Task: estimate the r²SCAN+rVV10 result for a C atom (bonded to H, 2 C and Ru, and to Si of the surface) of intact adsorbed (benzene)(1,3-cyclohexadiene)ruthenium on amorphous SiO₂ after drying, with 1.4 free OH/nm² and exposed, strained Si centers (θ = 0.69 nm⁻²) (remark: one small patch, and a learned potential made the glass; the surface is metastable, as it has a lower form).
Answer: C–H bond length 1.18 Å, minimum C–C bond length 1.49 Å, maximum bond distance r_max(C–C) 1.54 Å, C–Ru bond length 2.37 Å, adsorbate–surface C–Si bond length 1.93 Å and z coordinate relative to the highest non-hydrogen atom of the slab without adsorbate 0.3 Å